Calculated properties

According to r2SCAN meta-GGA, TiCo₇ in Fm-3m (remark: doubtful) has an E_form of -0.08 eV/atom.

At the BEEF-vdW level, ScPdLiAl in I-4m2 shows an E_form of -0.62 eV/atom.

At the HSE06 hybrid DFT level, HgSb₂SeSCl₂ in Cm (remark: doubtful: it includes the strain energy of another functional's geometry) shows an E_form of -0.42 eV/atom.

According to HSE06 hybrid DFT, La₄GeTeSe₂ in I4/mmm (remark: doubtful: it includes the strain energy of another functional's geometry) has an E_form of -1.86 eV/atom.

At the SCAN level, TaIr₈ in I4/mmm (remark: doubtful: it includes the strain energy of another functional's geometry) shows an E_form of -0.25 eV/atom.

At the HSE06 hybrid DFT level, Nb₂N in I4₁/amd (remark: doubtful: it includes the strain energy of another functional's geometry) shows an E_form of -0.94 eV/atom. Experiment gives Nb2N (hexagonal, P63/mmc) a formation enthalpy of -253.1 kJ/mol (298 K).

According to vdW-DF-C09, Ga₆N₃P₂As in Pmm2 (remark: doubtful: it includes the strain energy of another functional's geometry) has an E_form of -0.35 eV/atom.

At the r2SCAN meta-GGA level, Mn₅Ga₂Ge in I-4m2 (remark: not the ground state) shows an E_form of -0.08 eV/atom.